Simulation summary

Formula & Symmetry & System & Functional & Remark & Result \\
\hline
C2HfTi3 & P-3m1, no. 164 & - & HSE06 & - & electronic DOS in a window of about ±0.4 eV centered on the Fermi energy 0.522 states/eV per atom \\
ClGa4La3 & I4/mcm, no. 140 & Al_Ga defect, 1 out of 16 & HSE06 & - & electronic DOS in a window of about ±0.4 eV centered on the Fermi energy 0.280 states/eV per atom \\
Rh2Sr3Zn & R-3c, no. 167 & neutral Sr_i defect, 24-atom host supercell & HSEsol & doubtful: the average over energy may be far from the value at the Fermi level itself, and can even change the other way & electronic DOS in a window of about ±0.4 eV centered on the Fermi energy 0.387 states/eV per atom \\
B2 RuTi & - & Mo_Ru defect, 1 out of 16 & r2SCAN & - & electronic DOS in a window of about ±0.4 eV centered on the Fermi energy 0.289 states/eV per atom \\
SrPdGe3 & I4mm & - & r2SCAN+D3(BJ)+SOC & - & electronic DOS in a window of about ±0.4 eV centered on the Fermi energy 0.320 states/eV per atom \\
Bi2Na & Fd-3m, no. 227 & - & PBEsol & doubtful & electronic DOS in a window of about ±0.4 eV centered on the Fermi energy 0.565 states/eV per atom \\
Au3Cu8 & C2/m, no. 12 & neutral V_Au defect (next to 12 Cu), 33-atom host supercell & vdW-DF2 & - & electronic DOS in a window of about ±0.4 eV centered on the Fermi energy 0.294 states/eV per atom \\
Ge3Ir4La2Ti & P-4m2, no. 115 & neutral Ir_i defect, 30-atom host supercell & AM05 & - & electronic DOS in a window of about ±0.4 eV centered on the Fermi energy 0.553 states/eV per atom \\
Ge2IrNi3 & Pmc2_1, no. 26 & Ga_Ge defect (next to 4 Ir and 5 Ni), 1 out of 8 & HSE06 & - & electronic DOS in a window of about ±0.4 eV centered on the Fermi energy 0.256 states/eV per atom \\
ScTiCu4GaAl & P4/mmm & Pb substituting for Al, 1 in 4 & r2SCAN+SOC & - & electronic DOS in a window of about ±0.4 eV centered on the Fermi energy 0.301 states/eV per atom \\
F5Rb2V & Immm, no. 71 & - & PBEsol & - & electronic DOS in a window of about ±0.4 eV centered on the Fermi energy 0.417 states/eV per atom; spin polarisation in the vicinity of the Fermi level 100 %; maximum site-projected spin moment 1.498 Bohr magnetons \\
Ti2CoCu3Al2 & Pm & neutral Co-on-Cu antisite (next to 3 Al, 2 Co, 2 Cu and 2 Ti), 32-atom cell & LDA & - & electronic DOS in a window of about ±0.4 eV centered on the Fermi energy 0.741 states/eV per atom \\
Ca3In12Sn & P4/mmm, no. 123 & - & optB88-vdW & - & electronic DOS in a window of about ±0.4 eV centered on the Fermi energy 0.493 states/eV per atom \\
C4Mo2TaW & P3m1, no. 156 & - & HSE12 & - & electronic DOS in a window of about ±0.4 eV centered on the Fermi energy 0.241 states/eV per atom \\
CaP4Y2Zr & P2/m, no. 10 & neutral Zr_Ca defect, 32-atom host supercell & PBEsol & - & electronic DOS in a window of about ±0.4 eV centered on the Fermi energy 0.194 states/eV per atom \\
Ni3Pt & I4/mmm, no. 139 & - & r2SCAN+rVV10 & - & electronic DOS in a window of about ±0.4 eV centered on the Fermi energy 1.114 states/eV per atom; spin polarisation in the vicinity of the Fermi level -75.33 %; maximum site-projected spin moment 0.870 Bohr magnetons \\
Cu9Mg2Sc & C2/m, no. 12 & - & rMS-RPBEl & - & electronic DOS in a window of about ±0.4 eV centered on the Fermi energy 0.464 states/eV per atom \\
Al2NiO4 & Fd-3m, no. 227 & Co_Ni defect, x_Co = 25% & AM05 & doubtful: the cells may differ in a second way, such as a distortion that only some of them made, so their differences needn't come from the stated change & electronic DOS in a window of about ±0.4 eV centered on the Fermi energy 0.443 states/eV per atom \\
In4Pt2Rh & C2/m, no. 12 & - & HSE06 & - & electronic DOS in a window of about ±0.4 eV centered on the Fermi energy 0.347 states/eV per atom \\
rhombohedral LaNiO3 & - & Si_Ni defect, 1 out of 8 & HSE06 & - & electronic DOS in a window of about ±0.4 eV centered on the Fermi energy 0.017 states/eV per atom; net spin magnetic moment per cell 8 Bohr magnetons; maximum site-projected spin moment 1.608 Bohr magnetons \\
Ga5Rh2 & P-1, no. 2 & neutral V_Rh defect, 28-atom host supercell & r2SCAN & - & electronic DOS in a window of about ±0.4 eV centered on the Fermi energy 0.247 states/eV per atom \\
C5NbTa3V & R3m, no. 160 & neutral v_Ta defect (site 2 of 3), 40-atom host supercell & r2SCAN+D3(BJ)-ATM+SOC & - & electronic DOS in a window of about ±0.4 eV centered on the Fermi energy 0.317 states/eV per atom \\
Al3Fe2Ni & P4/mmm, no. 123 & Cd_Al defect (next to 6 Al and 8 Fe), 1 out of 12 & PBEsol & - & electronic DOS in a window of about ±0.4 eV centered on the Fermi energy 0.821 states/eV per atom; spin polarisation in the vicinity of the Fermi level -40.93 %; net spin magnetic moment per cell 4.41 Bohr magnetons; maximum site-projected spin moment 0.603 Bohr magnetons \\
Al9Cu2Pt4 & P-1, no. 2 & Mn_Cu defect, 1 out of 4 & PBEsol & - & electronic DOS in a window of about ±0.4 eV centered on the Fermi energy 0.259 states/eV per atom \\